Calculated properties

Compound, Space group, Case, Theory, Remark, Result
CaAgTeF, P4/nmm, -, r²SCAN+rVV10, -, orientation-averaged dn/dp 2.87 10⁻³ per GPa; maximum stress-optic coefficient 16.95 per TPa; maximum M_2 (longitudinal acoustic mode) 3.20 10⁻¹⁵ s³/kg; max. Brillouin FOM (n⁷p²/ρv) 141 10⁻⁹ m² s/kg
MgP4, P21/c, -, r²SCAN+rVV10, -, lowest zone-center optical phonon frequency 131 1/cm; highest phonon frequency at Γ with the non-analytical term correction 492 1/cm
Sr₂ZrGeO₆, I4/m, -, r2SCAN, without LO-TO splitting, top zone-centre optical mode 826 1/cm
Si₅H₃Cl, P3, -, r2SCAN, -, electron band mass 0.36 m₀
Fr2NaInI6, Fm-3m, -, r²SCAN+rVV10, -, average volume per atom 43 Å^3/atom
Sc2TlC, R3m, -, PBEsol, -, average volume per atom 18 Å^3/atom
ScRhH2, P4/mmm, -, r2SCAN, -, formation enthalpy -0.6 eV atom⁻¹
SrSeBr, P2₁/c, "gap: HSE06, wavelength: 589, thickness: 500", "r²SCAN with independent particles and HSE06's gap, at 589 nm", -, refractive index n at 589 nm (below the direct band gap) 2.57; birefringence Δn at 589 nm for a photon energy below the direct gap 0.891
BaPd2Ge, P63/mmc, -, PBEsol, -, "phonon contribution to the resistivity at room temperature along the best-conducting axis 13.56 μΩ·cm; resistivity anisotropy ρ_max/ρ_min 25.93; resistivity due to phonon scattering at 77 K, calculated with Ziman's formula 4.20 μΩ·cm; phonon-limited (1/ρ)(dρ/dT) at room temperature 0.34 % per K; electron mean free time in the Drude model at room temperature 7.7 fs; Drude plasma frequency ω_p from PBEsol 5.64 eV"
CaMg2Ag, Cmcm, "wavelength: 350, thickness: 10", "PBEsol, for the best-conducting or the mean polarisation", -, lowest plasmon energy for the most conductive or the average polarisation 8.73 eV
ordered RhIn₀.₅Al₀.₅, Fm3̄m, -, r2SCAN, -, formation enthalpy -0.8 eV atom⁻¹
SrNb₂Se₄, Pmn2₁, -, "r²SCAN+rVV10, at 0 K, by one route", -, spontaneous electric polarisation (P_s) 18.4 μC/cm²
Sb₄AsF₁₅, Ama2, -, "r²SCAN, at 0 K, by one route", -, spontaneous electric polarisation (P_s) 39.4 μC/cm²
Zn3ONBr, P3m1, -, r²SCAN+rVV10, -, average volume per atom 16 Å^3/atom
Li₂Mg₄O₅, R3̄m, -, HSE06, -, magnetization M 0.0 μB/atom
CaTl₂Pb, P4/mmm, "wavelength: 633, thickness: 10", "PBEsol, for the best-conducting or the mean polarisation", -, lowest plasmon energy for the most conductive or the average polarisation 10.58 eV